DFT results

DD-PBE0 on HSE06 geometries run on gallium(III) nitride (GaN), Mn(Ga), charge +2, spin 1, about C3v symmetry, nucleus: Ga with 4 N at 1.93 to 2.04 Å, 3.21 Å from the atom with the most spin, mean of 3 alike (remark: the isotropic part lacks core polarization) finished: isotropic ⁶⁹Ga hyperfine coupling a = 19.1 MHz, axial ⁶⁹Ga hyperfine coupling b (A∥ = a + 2b) = 1.90 MHz
hybrid DFT (HSE06) run on gallium(III) phosphide (GaP), V(P), charge -2, spin 1/2, about C2 symmetry, nucleus: Ga with 4 P at 2.37 to 2.39 Å, 4.26 Å from the atom with the most spin, mean of 2 alike (remark: this charge is never the stable one; the isotropic part lacks core polarization) finished: isotropic ⁶⁹Ga hyperfine coupling a = 179 MHz, axial ⁶⁹Ga hyperfine coupling b (A∥ = a + 2b) = 5.77 MHz
r2SCAN on HSE06 geometries run on indium gallium zinc oxide (InGaZnO4) (P2/m, #10), V(Ga)-V(O) associate, Ga and Zn ordered in rows, charge 0, spin 1/2, on the O site with 2 Ga and 2 Zn at a mean 1.99 Å, about C1 symmetry, nucleus: Ga with 5 O at 1.87 to 2.17 Å, 1.88 Å from the atom with the most spin (remark: the isotropic part lacks core polarization; in a test radical the isotropic part was over 25% off the all-electron value) finished: isotropic ⁶⁹Ga hyperfine coupling a = -91.1 MHz, axial ⁶⁹Ga hyperfine coupling b (A∥ = a + 2b) = -0.92 MHz
DD-PBE0 on HSE06 geometries run on monoclinic gallia, V(Ga)-V(O) associate, charge 0, spin 1/2, on the Ga site with 4 O at a mean 1.84 Å and the O site with 3 Ga at a mean 1.91 Å, about Cs symmetry, nucleus: Ga with 4 O at 1.82 to 1.87 Å, 4.29 Å from the atom with the most spin (remark: the isotropic part lacks core polarization) finished: isotropic ⁶⁹Ga hyperfine coupling a = -3.74 MHz, axial ⁶⁹Ga hyperfine coupling b (A∥ = a + 2b) = 0.38 MHz
DD-PBE0 on HSE06 geometries run on gallium(III) arsenide (GaAs), H(i), charge 0, spin 1/2, about C3v symmetry, nucleus: Ga with 4 As at 2.43 to 2.46 Å, 6.8 Å from the atom with the most spin, mean of 3 alike (remark: this charge is never the stable one; the isotropic part lacks core polarization) finished: isotropic ⁶⁹Ga hyperfine coupling a = 70.0 MHz, axial ⁶⁹Ga hyperfine coupling b (A∥ = a + 2b) = 1.79 MHz